Calculated properties

Formula & System & Theory & Remark & Harmonic wavenumber (intensity-weighted mean) [cm-1] \\
\hline
alpha-cristobalite SiO2 (101) surface carrying 4.9 × 10¹⁴ single silanols/cm² & band of the Si-O stretch of OH bonded to Si (mixed with the motion of the slab's own bonds; 2 modes per cell) at the reacting site after the step O-HfI3* + H2O → O-HfI2(OH)* + HI (earlier: HfI4 binds at O-H and loses I as HI), cell area 1.6 nm² & PBEsol & such values missed their lab check in r2SCAN+rVV10; the product may have lower forms & 975 \\